{"compound": "orthorhombic RhTa₅", "space_group": "Cmmm", "system": "Rh_{Ta}⁰ (next to 2 Rh and 12 Ta), 36-atom supercell, Ta-rich conditions", "method": "DFT-PBEsol", "defect formation energy [eV]": 0.82}
{"compound": "In3GaP3As", "space_group": "Amm2", "system": "neutral P vacancy (next to 4 In), 32-atom cell, from the pure elements", "method": "DFT-PBEsol", "defect formation energy [eV]": 2.15}